DFT results

Crystal, Case, Method, Remark, Result
clean GaP(110), "reaction Mg (adatom) + Ga (top layer) → Mg (top layer) + Ga (adatom) (an adatom's exchange into the top layer), 1.25 nm² cell", rev-vdW-DF2//r2SCAN+rVV10, not checked against measurements, E_rxn 0.21 eV; ΔEr to the product at the lowest-energy site found -0.36 eV
gaseous WO2(NH2)2⁻, "doublet, anion of: diamidodioxotungsten", ωB97X-D3(BJ), -, ZPE correction 1.515 eV
amorphous SiO₂ with 4.1 OH/nm², "reaction Ru(PhEt)(Et-chd) → Ru(PhEt)* + Et-chd (Ru(PhEt)(Et-chd) = (1-ethyl-1,4-cyclohexadiene)(ethylbenzene)ruthenium) at a full inhibitor layer of butylphosphonic acid (bound by BuPO3H2 + OH* → PC4H10O3* + H2O; 3.4 per nm²), less one molecule per cell,, supercell area of 1.45 nm²", HSE06-D3(BJ)//r2SCAN+rVV10, "not checked against measurements; from a constrained structure, not a true saddle; one patch of a glass that a learned potential made; the constraint may raise the top; the slab has a lower form; the true top may be higher", "ΔETS (vs. separated reactants) 2.19 eV; activation barrier from the adsorbed state 3.26 eV; ETS(inhibited) − ETS(uninhibited), each at its best site 1.83 eV"
amorphous Al₂O₃ with 7.2 OH/nm², "full inhibitor layer of pivalic acid (bound by tBuCOOH + OH* → C5H9O2* + H2O), A = 1.11 nm², θ = 3.6 molecules nm⁻²", rev-vdW-DF2//r2SCAN+rVV10, r2SCAN+rVV10 missed its lab check on layers' densities and losses; one patch of a glass that a learned potential made; the slab has a lower form, average ΔE of reaction per molecule -0.47 eV; adsorption reaction energy of the weakest-bound molecule in the layer (negative = exothermic) -0.04 eV